| formula | symmetry | theory | average volume per atom [Å^3/atom] |
|---|---|---|---|
| VMoIrRh | Pmmm | HSE06 | 13.9 |